reaction Ti(N(CH3)2)3(Cp)* → Ti(N(CH3)2)2(Cp)* + N(CH3)2* on Si-terminated C54-TiSi2(111) precovered with 17.6 Ti per nm², 1.82 nm² cell by rev-vdW-DF2 (remark: this method missed its lab check on clean surfaces' barriers; the surface itself rearranges) → transition-state energy relative to the gas-phase reactant -3.04 eV
hexagonal 2H-MoTe₂ (P63/mmc) with Mo sites 4.17% occupied by Ta (5.4×10²⁰ dopants/cm³), bulk layered crystal, periodic array of neutral dopants, at the undoped r2SCAN+rVV10 lattice, no spin-orbit coupling by LAK on r²SCAN+rVV10 geometries (remark: the same calculation in HSE06 missed its lab check) → computed host band gap change from the same number of free holes alone (jellium countercharge, no dopant atoms) -0.001 eV
reaction Ru(Me-amd)(CO)* → Ru(CO)* + Me-amd* on Ru(10-15) precovered with 11.8 O per nm², 1.35 nm² cell, Me-amd: N,N'-dimethylacetamidinate by rev-vdW-DF2 (remark: the saddle has no imaginary mode on a rigid slab; the search may have missed a lower arrangement of the layer; DFT didn't follow the whole path) → length of the breaking Ru-N bond in the transition state 2.98 Å, net adsorbate charge at the transition state from Bader analysis 0.69 e, zero-point energy correction to the forward activation energy 0.02 eV
ZrN (Fm-3m), interstitial Br, Br takes a site of N and pushes that atom out, under 1 bar of Br2, if no compound forms by r²SCAN+rVV10 on rescaled r²SCAN geometries (remark: not checked against measurements; the small cell strains the interstitial, raising its energy) → log₁₀ solubility of Br (Br/host atomic ratio) at 100 °C -123.4, log₁₀ solubility of Br (Br/host atomic ratio) at 400 °C -70.4, log₁₀ solubility of Br (Br/host atomic ratio) at 800 °C -45.8
structurally reorganized variant of NH₂- and NH-bearing amorphous Si₃N₄, one impact of a neutral 5 eV Cl atom, incident along the normal, on a line that passes 1.12 Å from N 4.2 Å below the top and 0.41 Å from Si 5.2 Å below the top, slab at 0 K, at the moment of the greatest force on the projectile by r2SCAN (remark: not checked against measurements; one trajectory, not a mean; a learned potential made the glass) → potential energy relative to the slab at rest and the projectile at infinity 2.47 eV
polar orthorhombic (space group No. 29) HfO₂ with Mg on 3.12% of cation sites, compensating V_O on 1.56% and uncompensated V_O on 1.56% of O sites, stress-free, one quasi-random Hf31MgO62 cell, uniform polarization reversal with oxygen crossing the cation planes, through Pbcm by PBEsol (remark: the same calculation in r2SCAN+rVV10 missed its lab check; real films switch at far lower fields) → forward intrinsic coercive field (maximum-slope estimate from the switching path) 17.4 MV/cm, intrinsic coercive field for backward switching, from the steepest slope of the energy path 17.3 MV/cm
BAs (F-43m) with O on 3.12% of the As sites (1.1×10²¹ cm⁻³), periodic array of neutral dopants, at the undoped r2SCAN lattice, site symmetry mm2, no spin-orbit coupling by LAK on r²SCAN geometries (remark: not checked against measurements; another form is close in energy, and other methods may prefer it) → valence-band shift ΔEv relative to the undoped crystal, aligned at the host cores -0.082 eV, retained spectral weight at the valence band maximum (VBM) 73 %, percentage contribution of oxygen to the valence band maximum (VBM) 2.7 %, VBM spin splitting (minority − majority) -0.012 eV
hydroxylated m-HfO₂(-111) slab with 2.3 singly coordinated and 2.3 bridge-bonded OH groups per nm² of surface, surface O atom (bonded to 3 Hf, and to Ta of the adsorbate; 1.2 Å below the adsorbate-free surface's top heavy atom) beside intact adsorbed TaF5, coverage 0.76 per nm² by PBEsol ΔSCF on r²SCAN+rVV10 geometries (remark: its lab check passed, but had no case like this; partly dissociated, with a bond stretched by over 18%; a bond of the surface opens) → O 1s binding energy (referenced to the vacuum level of the adsorbate-free surface, calibrated to one measured line) 535.99 eV, O 1s CLS relative to the substrate component 0.64 eV
a-InGaZnO (In:Ga:Zn = 2:3:1), O atom (bonded to 2 In and 1 Ga; 3.22 Å from the defect) at interstitial H (charge -1; as H on metal; nearest metals Ga at 1.7 Å, Zn at 1.8 Å, Ga at 2.7 Å, Ga at 3.1 Å and In at 3.2 Å) by HSE06 on r²SCAN geometries (remark: such values missed their lab check; a learned potential made the glass; usually not the lowest form at this charge) → ¹⁷O quadrupolar coupling constant C_Q 4.37 MHz
amorphous Al2O3 with 7.2 OH per nm², O atom (bonded to C and Ti; one of 2 alike) of intact adsorbed Ti(OiPr)4, coverage 0.45 per nm² by PBEsol ΔSCF on r²SCAN+rVV10 geometries (remark: its lab check passed, but had no case like this; one small patch, and a learned potential made the glass; the surface is metastable, as it has a lower form; a bond of the surface opens) → O 1s binding energy (referenced to the vacuum level of the adsorbate-free surface, calibrated to one measured line) 536.81 eV, O 1s CLS relative to the substrate component 0.77 eV
bare (111)-oriented gold surface, ordered monolayer of the carboxylic acid C12H24O2 (R-COOH → RCOO* + ½ H2, R = undecyl) by optB88-vdW on rev-vdW-DF2 geometries (remark: not checked against measurements; without the herringbone reconstruction; a small difference, which magnifies errors) → reaction energy per additional molecule as coverage goes from 3.92 to 4.58 nm⁻² (negative if favourable) -1.4 eV, reaction energy per additional molecule as coverage goes from 4.58 to 5.49 nm⁻² (negative if favourable) -1.5 eV
β-gallium(III) oxide (C2/m, no. 12), K substitutional on Ga, on the Ga site with 6 O neighbours at a mean 2.00 Å, net spin 0 μB at charge 0 and 1 μB at charge -1 by HISS (remark: a lower electronic state was found; one charge is never the lowest (negative U); one vibration describes it poorly; from an extrapolated curve; such barriers missed their lab check, and real ones can be far lower) → Marcus barrier height for electron trapping at the defect with charge 0 0.07 eV
the aqueous cleavage of the B-N bond of B(NH2)2-NHB(NH2)2 (a cluster model of boron nitride) by water (helped by H3PO4), 3 further explicit waters, etchant at 1 mol/L, associative path by ωB97M-V/C-PCM//B3LYP-D4 (remark: this method missed its lab check; probably overstates the barrier, as another protonated group would leave first) → Gibbs free energy barrier at 25 °C (largest rise from the reactants or any preceding minimum) 62.2 kJ mol⁻¹, log10 of the reaction rate per bond in 1/s from the Eyring equation at 25 °C with 1 M etchant 1.9
gas-phase ligand exchange Ru(acac)2(CO)2 + BH3 → RuH(acac)(CO)2 + BH2OC(CH3)(CHC(CH3)(O)), acac: acetylacetonate by transition-state theory with Eckart tunneling on ωB97M-V//ωB97X-D3(BJ) (ωB97X-V for some structures) (remark: not checked against measurements; overstated, as the saddle lies below the reactants) → log10 of the reaction efficiency k/k_coll at 100 °C in the high-pressure limit -2.6, log10 of the reaction efficiency k/k_coll at 200 °C in the high-pressure limit -3.0, log10 of the reaction efficiency k/k_coll at 300 °C in the high-pressure limit -3.3, log10 of the reaction efficiency k/k_coll at 400 °C in the high-pressure limit -3.5
gaseous GeCl(NMe2), name: chloro(dimethylamido)germanium by binary-encounter-Bethe (BEB) theory on Hartree-Fock orbitals with an ωB97M-V threshold (remark: not checked against measurements) → electron-impact total ionization cross section (TICS) at 10 eV 0.182 Å²
the reaction CH3CH(CH3)OH* → CH3C(CH3)OH* + H* on Mo(110) precovered with 2.3 (EtCp) per nm², 1.75 nm² cell by harmonic transition-state theory on optB88-vdW//rev-vdW-DF2 (remark: the same calculation in rev-vdW-DF2 missed its lab check on clean surfaces' barriers; may be too fast, as any rise to the separated fragments isn't counted) → log₁₀ of the forward rate constant kf (s⁻¹) at 200 °C 0.1, log₁₀ of the forward rate constant kf (s⁻¹) at 300 °C 2.3, log₁₀ of the forward rate constant kf (s⁻¹) at 400 °C 3.8, log10 of the reactive sticking probability at 300 °C, assuming no blocking by the layer -8.9
bare Cu(111) facet, reaction F* + BF2* → BF3 (ligand's removal by a reducing agent's fragment; following BF3 → BF2* + F*; the grafted B is bonded to two Cu of the surface), 0.88 nm² cell by r²SCAN+rVV10 → change in activation barrier due to zero-point energy 0.00 eV, change in zero-point energy on reaction to the separated products 0.07 eV
F-43m AlAs with [Cd_Al] = 1.4×10²¹ cm⁻³ (6.25% of Al sites), periodic array of neutral dopants, at the undoped r2SCAN lattice, no spin-orbit coupling by r2SCAN (remark: not checked against measurements) → hole Fermi energy (Ev − EF) with the acceptors replaced by host atoms and their holes compensated by jellium 0.227 eV
gaseous Ga(PH3), name: (phosphine)gallium by binary-encounter-Bethe (BEB) theory on G0W0 levels//ωB97X-D3(BJ) (remark: not checked against measurements) → electron-impact total ionization cross section (TICS) at 8 eV 1.14 Å², electron-impact total ionization cross section (TICS) at 10 eV 1.97 Å², electron-impact total ionization cross section (TICS) at 12 eV 2.87 Å², electron-impact total ionization cross section (TICS) at 15 eV 4.20 Å², electron-impact total ionization cross section (TICS) at 20 eV 6.34 Å², electron-impact total ionization cross section (TICS) at 30 eV 8.71 Å²
silicon-rich a-SiN:H ([H] = 13 at.%, cell composition Si₅₂N₅₆H₁₆), reaction Si-H + NH3 → Si-NH2 + H2 of one molecule with one Si-H bond, at one 1.48 Å bond picked as typical, with the attacked Si bonded to H at 1.48, N at 1.75, N at 1.76 and Si at 2.25 Å, and the leaving H to 1 Si, in the product by r²SCAN+rVV10 (remark: the glass is a bond-switching model) → attacked-Si Bader charge 2.29 e, atoms-in-molecules (AIM) net charge of the molecule's nitrogen -1.62 e
rhombohedral LAO (R-3c, no. 167), F substitutional on O next to a La-site vacancy, in its lowest form at each charge by HSE06 (remark: rough, as the host's stress is far from linear; the supercell may bias an open shell's anisotropy; it may have changed its form; not checked against measurements) → formation enthalpy change of the defect in charge state 0 with uniaxial loading along [100] to +1% strain, preferred orientation 20 meV
bare cubic TaN(100), distorted, N atom (bonded to 2 C and Hf) of intact adsorbed Hf(NEtMe)4, coverage 0.65 per nm² by r²SCAN on r²SCAN+rVV10 geometries (remark: the thin slab distorts; the surface is metastable, as it has a lower form; the hole is probably overscreened in this small cell; a charge-transfer final state, so the main line may lie higher) → QTAIM charge of N in the presence of the core hole, including the hole's charge -1.19 e, Bader electron gain ΔN of the adsorbate in response to core ionization (overestimates the transferred charge) 0.65
Ir substituting for one Co atom 4.0 Å beneath the (0001) surface of ferromagnetic Co by rev-vdW-DF2 (remark: this method missed its lab check on pure metals) → Ir-for-Co substitutional energy E_subst (reference states: pure solid Ir, pure ferromagnetic solid Co) 0.20 eV
bare (111)-oriented aluminum surface, ordered monolayer of the phosphonic acid C11H26NO3P (R-PO(OH)2 → RPO3H* + ½ H2, R = 11-aminoundecyl), 3.63 molecules per nm², 1 per cell by rev-vdW-DF2 (remark: not checked against measurements) → work function Φ of the uncoated substrate 4.30 eV